Computed values

•Ga≡N3 defect near the interface of SiO2 on polar-face Al0.25Ga0.75N, 0.6 Å into the Al0.25Ga0.75N from interface 1, the metal face, (0001), of Al0.25Ga0.75N against SiO2, total charge 0, reaction: Ga• + HCl → Ga-Cl + H | LC-ωPBE (remark: one path at one site in one model; the released atom ends up bonded, not free; an end point may not be fully relaxed; may include a change elsewhere in the stack; the path dips below its start; not checked against measurements) | initial-state energy, E_IS, with the lone neutral dangling bond and HCl in the gas phase as the energy zero 0.57 eV
interfacial Si dangling bond (O₂Si back-bonds) at the Si(001)/SiO2 interface, structural model 2, 0.9 Å into the amorphous SiO2 from interface 1, total charge 0, reaction: Si• + HCl → Si-Cl + H | LC-ωPBE (remark: one path at one site in one model; not checked against measurements) | initial-state energy, E_IS, with the lone neutral dangling bond and HCl in the gas phase as the energy zero 0.06 eV | energy of the final state with respect to the neutral dangling bond plus free HCl 0.18 eV | ΔE_rxn (separated reactants → separated products) 0.15 eV
Si dangling bond backed by three Si atoms near the interface of SiO2 on Si0.75Ge0.25(001) under strain to Si, 0.8 Å into the Si0.75Ge0.25 from interface 2, total charge 0, reaction: Si• + HCl → Si-Cl + H | LC-ωPBE (remark: one path at one site in one model; the released atom ends up bonded, not free; not checked against measurements) | initial-state energy, E_IS, with the lone neutral dangling bond and HCl in the gas phase as the energy zero 1.39 eV | apparent reaction barrier measured from the isolated neutral dangling bond and gaseous HCl 2.10 eV | energy of the final state with respect to the neutral dangling bond plus free HCl 0.51 eV | ΔE_rxn (separated reactants → separated products) 1.13 eV
a Si dangling bond (backed by two Si and one O) near the interface of Al2O3 on Si(001), 0.6 Å into the Si from interface 1, the upper (001) face of Si against Al2O3, total charge 0, reaction: Si• + HCl → Si-Cl + H | r2SCAN+rVV10 (remark: one path at one site in one model; the released atom ends up bonded, not free; not checked against measurements) | initial-state energy, E_IS, with the lone neutral dangling bond and HCl in the gas phase as the energy zero 0.73 eV | ΔE_rxn (separated reactants → separated products) 0.76 eV
Si dangling bond back-bonded to three O atoms near the interface of SiO2 on the polar (0001) and (000-1) faces of 4H-SiC, 4.6 Å into the amorphous SiO2 from interface 1, the Si face, (0001), of 4H-SiC against SiO2, total charge 0, reaction: Si• + HCl → Si-Cl + H | HSE06 (remark: one path at one site in one model; not checked against measurements) | initial-state energy, E_IS, with the lone neutral dangling bond and HCl in the gas phase as the energy zero 0.19 eV | energy of the final state with respect to the neutral dangling bond plus free HCl 0.00 eV | ΔE_rxn (separated reactants → separated products) -0.09 eV
Ge dangling bond back-bonded to three O atoms near the GeO2/Ge(001) interface, 3.7 Å into the amorphous GeO2 from interface 2, total charge 0, reaction: Ge• + HCl → Ge-Cl + H | LC-ωPBE (remark: one path at one site in one model; the released atom ends up bonded, not free; an end point may not be fully relaxed; the path dips below its start; not checked against measurements) | initial-state energy, E_IS, with the lone neutral dangling bond and HCl in the gas phase as the energy zero -0.03 eV
a Si dangling bond (backed by two Si and one O) near the interface of HfO2/SiO2 on Si(001), 0.6 Å into the Si from interface 1, the upper (001) face of Si against SiO2, total charge 0, reaction: Si• + HCl → Si-Cl + H | RPBE (remark: one path at one site in one model; the released atom ends up bonded, not free; not checked against measurements) | initial-state energy, E_IS, with the lone neutral dangling bond and HCl in the gas phase as the energy zero 1.39 eV | apparent reaction barrier measured from the isolated neutral dangling bond and gaseous HCl 1.84 eV | ΔE_rxn (separated reactants → separated products) 1.28 eV
a Si dangling bond (backed by two Ge and one O) near the interface of HfO2/SiO2 on Si0.75Ge0.25(001) strained to Si, 0.4 Å into the Si0.75Ge0.25 from interface 4, the lower (001) face of Si0.75Ge0.25 against SiO2, total charge 0, reaction: Si• + HCl → Si-Cl + H | RPBE (remark: one path at one site in one model; the released atom ends up bonded, not free; not checked against measurements) | initial-state energy, E_IS, with the lone neutral dangling bond and HCl in the gas phase as the energy zero 0.22 eV | apparent reaction barrier measured from the isolated neutral dangling bond and gaseous HCl 0.90 eV | ΔE_rxn (separated reactants → separated products) 0.60 eV